DFT results

a shorted capacitor of wurtzite Al0.67Sc0.33N (0001) on Pt(111) and under W-ended WN(0001) (8 cation planes thick, ordered alloy with zigzag chains of the rarer cation, fcc Pt and NiAs-type WN strained to fit the film, abrupt single-domain model, polarized toward the top interface, planes counted from the interface that the polarization points away from) was studied in r2SCAN+rVV10 (remark: not checked against measurements), where its layer-resolved out-of-plane cation–anion polar shift (cation layer 7) equals 0.49 Å and its layer-resolved out-of-plane cation–anion polar shift (cation layer 8) equals 0.53 Å.